First-principles data

We ran r²SCAN on alpha-NbPd3 and found that its r2SCAN plasma frequency is 4.52 eV, its line resistivity at 8 nm linewidth and 300 K (square cross-section, r2SCAN) is 23.3 μΩ cm, its electron-phonon resistivity at 77 K in the Ziman approximation is 1.99 μΩ cm, its phonon-limited (1/ρ)(dρ/dT) at T = 300 K from r2SCAN is 0.36 % per K, its r2SCAN Drude scattering time τ at 300 K is 18.2 fs and its ρ_max/ρ_min over crystal directions in r2SCAN is 1.79. We ran r²SCAN on BaMg2Si2 [I4/mmm, No. 139] and found that its r2SCAN plasma frequency is 1.96 eV, its line resistivity at 8 nm linewidth and 300 K (square cross-section, r2SCAN) is 124.5 μΩ cm, its r2SCAN electron-phonon resistivity at 77 K in the Ziman approximation is 8.97 μΩ cm, its temperature coefficient of resistivity (TCR) due to electron-phonon scattering at 300 K is 0.37 % per K, its r2SCAN Drude scattering time τ at 300 K is 19.6 fs and its ρ_max/ρ_min over crystal directions in r2SCAN is 1.33. We ran r²SCAN on AlCY [Cmcm, No. 63] and found that its r2SCAN plasma frequency is 2.77 eV, its line resistivity at 8 nm linewidth and 300 K (square cross-section, r2SCAN) is 40.3 μΩ cm, its r2SCAN electron-phonon resistivity at 77 K in the Ziman approximation is 1.91 μΩ cm, its phonon-limited (1/ρ)(dρ/dT) at T = 300 K from r2SCAN is 0.46 % per K, its r2SCAN Drude scattering time τ at 300 K is 28.2 fs and its ρ_max/ρ_min over crystal directions in r2SCAN is 2.31. We ran r²SCAN on Br2PSc2 [P-3m1, No. 164] and found that its r2SCAN plasma frequency is 3.18 eV, its line resistivity at 8 nm linewidth and 300 K (square cross-section, r2SCAN) is 32.6 μΩ cm, its r2SCAN electron-phonon resistivity at 77 K in the Ziman approximation is 3.17 μΩ cm, its phonon-limited (1/ρ)(dρ/dT) at T = 300 K from r2SCAN is 0.39 % per K, its r2SCAN Drude scattering time τ at 300 K is 17.4 fs and its ratio of the largest to the smallest principal resistivity is 86.88. When rock-salt thorium monosulfide is calculated with r²SCAN, the r2SCAN plasma frequency is 5.83 eV, the line resistivity at 8 nm linewidth and 300 K (square cross-section, r2SCAN) is 21.3 μΩ cm, the r2SCAN electron-phonon resistivity at 77 K in the Ziman approximation is 2.26 μΩ cm, the phonon-limited (1/ρ)(dρ/dT) at T = 300 K from r2SCAN is 0.35 % per K, the r2SCAN Drude scattering time τ at 300 K is 12.6 fs and the ρ_max/ρ_min over crystal directions in r2SCAN is 1. We ran r²SCAN on GeSbTi [P4/nmm, No. 129] and found that its r2SCAN plasma frequency is 4.06 eV, its line resistivity at 8 nm linewidth and 300 K (square cross-section, r2SCAN) is 37.6 μΩ cm, its r2SCAN electron-phonon resistivity at 77 K in the Ziman approximation is 3.22 μΩ cm, its phonon-limited (1/ρ)(dρ/dT) at T = 300 K from r2SCAN is 0.38 % per K, its r2SCAN Drude scattering time τ at 300 K is 11.8 fs and its ρ_max/ρ_min over crystal directions in r2SCAN is 3.83. We ran r²SCAN on AlInZnZr [P4/mmm, No. 123] and found that its r2SCAN plasma frequency is 4.99 eV, its line resistivity at 8 nm linewidth and 300 K (square cross-section, r2SCAN) is 31.0 μΩ cm, its r2SCAN electron-phonon resistivity at 77 K in the Ziman approximation is 1.15 μΩ cm, its phonon-limited (1/ρ)(dρ/dT) at T = 300 K from r2SCAN is 0.37 % per K, its r2SCAN Drude scattering time τ at 300 K is 23.6 fs and its ρ_max/ρ_min over crystal directions in r2SCAN is 1.12. When H2MgY2 [I4/mmm, No. 139] is calculated with r²SCAN, the r2SCAN plasma frequency is 3.49 eV, the line resistivity at 8 nm linewidth and 300 K (square cross-section, r2SCAN) is 31.6 μΩ cm, the r2SCAN electron-phonon resistivity at 77 K in the Ziman approximation is 3.66 μΩ cm, the phonon-limited (1/ρ)(dρ/dT) at T = 300 K from r2SCAN is 0.385 % per K, the r2SCAN Drude scattering time τ at 300 K is 16.0 fs and the ρ_max/ρ_min over crystal directions in r2SCAN is 2.11. We ran r²SCAN on B4HoSc [Pbam, No. 55] and found that its r2SCAN plasma frequency is 2.71 eV, its line resistivity at 8 nm linewidth and 300 K (square cross-section, r2SCAN) is 39.4 μΩ cm, its r2SCAN electron-phonon resistivity at 77 K in the Ziman approximation is 4.76 μΩ cm, its temperature coefficient of resistivity (TCR) due to electron-phonon scattering at 300 K is 0.467 % per K, its r2SCAN Drude scattering time τ at 300 K is 11.8 fs and its ρ_max/ρ_min over crystal directions in r2SCAN is 4.81. We ran r²SCAN on AlIrLiMg [P4/nmm, No. 129] and found that its r2SCAN plasma frequency is 6.42 eV, its line resistivity at 8 nm linewidth and 300 K (square cross-section, r2SCAN) is 16.9 μΩ cm, its r2SCAN electron-phonon resistivity at 77 K in the Ziman approximation is 1.13 μΩ cm, its phonon-limited (1/ρ)(dρ/dT) at T = 300 K from r2SCAN is 0.38 % per K, its r2SCAN Drude scattering time τ at 300 K is 15.8 fs and its ρ_max/ρ_min over crystal directions in r2SCAN is 1.22. We ran r²SCAN on LiPt3Sn2 [P-3m1, No. 164] and found that its r2SCAN plasma frequency is 6.25 eV, its line resistivity at 8 nm linewidth and 300 K (square cross-section, r2SCAN) is 19.4 μΩ cm, its r2SCAN electron-phonon resistivity at 77 K in the Ziman approximation is 2.49 μΩ cm, its phonon-limited (1/ρ)(dρ/dT) at T = 300 K from r2SCAN is 0.34 % per K, its r2SCAN Drude scattering time τ at 300 K is 11.2 fs and its ratio of the largest to the smallest principal resistivity is 2.13. When BiCHf2 [P63/mmc, No. 194] is calculated with r²SCAN, the r2SCAN plasma frequency is 5.71 eV, the line resistivity at 8 nm linewidth and 300 K (square cross-section, r2SCAN) is 23.5 μΩ cm, the r2SCAN electron-phonon resistivity at 77 K in the Ziman approximation is 3.59 μΩ cm, the phonon-limited (1/ρ)(dρ/dT) at T = 300 K from r2SCAN is 0.36 % per K, the r2SCAN Drude scattering time τ at 300 K is 8.1 fs and the ρ_max/ρ_min over crystal directions in r2SCAN is 2.93. When CaP2Rh2 [I4/mmm, No. 139] is calculated with r²SCAN, the r2SCAN plasma frequency is 2.95 eV, the line resistivity at 8 nm linewidth and 300 K (square cross-section, r2SCAN) is 54.0 μΩ cm, the r2SCAN electron-phonon resistivity at 77 K in the Ziman approximation is 6.82 μΩ cm, the phonon-limited (1/ρ)(dρ/dT) at T = 300 K from r2SCAN is 0.40 % per K, the r2SCAN Drude scattering time τ at 300 K is 8.9 fs and the ratio of the largest to the smallest principal resistivity is 2.74. When AuGeSr [P-6m2, No. 187] is calculated with r²SCAN, the r2SCAN plasma frequency is 4.74 eV, the line resistivity at 8 nm linewidth and 300 K (square cross-section, r2SCAN) is 35.7 μΩ cm, the r2SCAN electron-phonon resistivity at 77 K in the Ziman approximation is 6.56 μΩ cm, the phonon-limited (1/ρ)(dρ/dT) at T = 300 K from r2SCAN is 0.344 % per K, the r2SCAN Drude scattering time τ at 300 K is 7.0 fs and the ratio of the largest to the smallest principal resistivity is 2.91. We ran r²SCAN on AuBaSn3 [I4mm, No. 107] and found that its r2SCAN plasma frequency is 4.48 eV, its line resistivity at 8 nm linewidth and 300 K (square cross-section, r2SCAN) is 32.5 μΩ cm, its r2SCAN electron-phonon resistivity at 77 K in the Ziman approximation is 4.30 μΩ cm, its phonon-limited (1/ρ)(dρ/dT) at T = 300 K from r2SCAN is 0.34 % per K, its electron momentum relaxation time at 300 K (Drude model) is 12.0 fs and its ρ_max/ρ_min over crystal directions in r2SCAN is 5.55. When As2Pa [P4/nmm, No. 129] is calculated with r²SCAN, the r2SCAN plasma frequency is 3.78 eV, the line resistivity at 8 nm linewidth and 300 K (square cross-section, r2SCAN) is 40.3 μΩ cm, the electron-phonon resistivity at 77 K in the Ziman approximation is 6.09 μΩ cm, the phonon-limited (1/ρ)(dρ/dT) at T = 300 K from r2SCAN is 0.349 % per K, the r2SCAN Drude scattering time τ at 300 K is 10.7 fs and the ρ_max/ρ_min over crystal directions in r2SCAN is 6.8. When GaNTi2 MAX phase is calculated with r²SCAN, the r2SCAN plasma frequency is 3.77 eV, the line resistivity at 8 nm linewidth and 300 K (square cross-section, r2SCAN) is 34.5 μΩ cm, the r2SCAN electron-phonon resistivity at 77 K in the Ziman approximation is 2.10 μΩ cm, the phonon-limited (1/ρ)(dρ/dT) at T = 300 K from r2SCAN is 0.42 % per K, the r2SCAN Drude scattering time τ at 300 K is 15.7 fs and the ratio of the largest to the smallest principal resistivity is 1.15. We ran r²SCAN on Tl2Pd3AuSe6 [P-3m1] and found that its r2SCAN plasma frequency is 1.95 eV, its line resistivity at 8 nm linewidth and 300 K (square cross-section, r2SCAN) is 551.9 μΩ cm, its r2SCAN electron-phonon resistivity at 77 K in the Ziman approximation is 121.51 μΩ cm, its phonon-limited (1/ρ)(dρ/dT) at T = 300 K from r2SCAN is 0.34 % per K, its r2SCAN Drude scattering time τ at 300 K is 2.4 fs and its ratio of the largest to the smallest principal resistivity is 1.08. When Hg4Pt [Im-3m, No. 229] is calculated with r²SCAN, the r2SCAN plasma frequency is 3.32 eV, the r2SCAN electron-phonon resistivity at 77 K in the Ziman approximation is 4.79 μΩ cm, the phonon-limited (1/ρ)(dρ/dT) at T = 300 K from r2SCAN is 0.339 % per K, the r2SCAN Drude scattering time τ at 300 K is 21.5 fs, the ρ_max/ρ_min over crystal directions in r2SCAN is 1 and the lowest principal value of ρ_e-ph at 300 K from the r2SCAN functional is 20.66 μΩ cm. We ran r²SCAN on γ-N3Nb4 [I4/mmm, No. 139] and found that its r2SCAN plasma frequency is 5.51 eV, its line resistivity at 8 nm linewidth and 300 K (square cross-section, r2SCAN) is 45.8 μΩ cm, its r2SCAN electron-phonon resistivity at 77 K in the Ziman approximation is 5.26 μΩ cm, its phonon-limited (1/ρ)(dρ/dT) at T = 300 K from r2SCAN is 0.38 % per K, its r2SCAN Drude scattering time τ at 300 K is 4.5 fs and its ratio of the largest to the smallest principal resistivity is 1.30. We ran r²SCAN on GaSb3Zr2 [P-4m2, No. 115] and found that its r2SCAN plasma frequency is 3.88 eV, its line resistivity at 8 nm linewidth and 300 K (square cross-section, r2SCAN) is 44.1 μΩ cm, its r2SCAN electron-phonon resistivity at 77 K in the Ziman approximation is 5.15 μΩ cm, its phonon-limited (1/ρ)(dρ/dT) at T = 300 K from r2SCAN is 0.356 % per K, its r2SCAN Drude scattering time τ at 300 K is 10.6 fs and its ρ_max/ρ_min over crystal directions in r2SCAN is 6.83. We ran r²SCAN on antiperovskite InLu3N [Pm-3m, No. 221] and found that its r2SCAN plasma frequency is 3.38 eV, its line resistivity at 8 nm linewidth and 300 K (square cross-section, r2SCAN) is 51.9 μΩ cm, its r2SCAN electron-phonon resistivity at 77 K in the Ziman approximation is 3.73 μΩ cm, its phonon-limited (1/ρ)(dρ/dT) at T = 300 K from r2SCAN is 0.38 % per K, its electron momentum relaxation time at 300 K (Drude model) is 18.7 fs and its ρ_max/ρ_min over crystal directions in r2SCAN is 1. When CuSc2Tc [P4/mmm, No. 123] is calculated with r²SCAN, the r2SCAN plasma frequency is 4.78 eV, the line resistivity at 8 nm linewidth and 300 K (square cross-section, r2SCAN) is 16.7 μΩ cm, the r2SCAN electron-phonon resistivity at 77 K in the Ziman approximation is 2.83 μΩ cm, the phonon-limited (1/ρ)(dρ/dT) at T = 300 K from r2SCAN is 0.362 % per K, the r2SCAN Drude scattering time τ at 300 K is 11.9 fs and the ρ_max/ρ_min over crystal directions in r2SCAN is 2.45. We ran r²SCAN on AcAg [Pm-3m, No. 221] and found that its r2SCAN plasma frequency is 5.21 eV, its line resistivity at 8 nm linewidth and 300 K (square cross-section, r2SCAN) is 28.1 μΩ cm, its r2SCAN electron-phonon resistivity at 77 K in the Ziman approximation is 4.13 μΩ cm, its phonon-limited (1/ρ)(dρ/dT) at T = 300 K from r2SCAN is 0.338 % per K, its electron momentum relaxation time at 300 K (Drude model) is 10.2 fs and its ρ_max/ρ_min over crystal directions in r2SCAN is 1.